Calculated properties

gas-phase dissociation Ge(OMe)4⁺ → Ge(OMe)3 + OCH3⁺ (rearranged) by ωB97M-V//ωB97X-D3(BJ) (remark: not checked against measurements) => dissociation energy at 0 K 1.48 eV